Computed values

Crystal & Space group & Functional & Theoretical direct gap E$_{g}$,dir [eV] \\
\hline
tetragonal CaSiAs$_{2}$ & I-42d, tetragonal & DD-RSH-CAM & 2.054 \\